r2SCAN+rVV10 run on (2×1)-reconstructed Si(100) carrying one H on every dimer atom, etch step (*O)(*Si)(*SiH)SiH + H2O2(g) → (*O)(*Si)SiH(OH) + *SiH(OH) (H2O2 breaking the Si-Si dimer bond; O inserted in one of its back bonds), A = 1.18 nm² per surface cell finished: zero-point energy correction to the reaction energy, from separated reactants to product = 0.07 eV
HSE06 run on wurtzite AlN, complex formed by a N vacancy defect and substitutional C on the N site, charge -1, spin 1/2, about Cs symmetry, nucleus: Al with 4 N at 1.87 to 1.89 Å, 5.95 Å from the atom with the most spin finished: quadrupole coupling constant CQ(²⁷Al) = 1.13 MHz, EFG asymmetry (Vxx − Vyy)/Vzz = 0.24, site spin magnetisation (Voronoi-cell integration) = 0.009 electrons, Ns↑ − Ns↓ in the atom's PAW sphere = 0.002 electrons, Np↑ − Np↓ in the atom's PAW sphere = 0.004 electrons, integrated d spin density inside the atomic PAW sphere = 0.001 electrons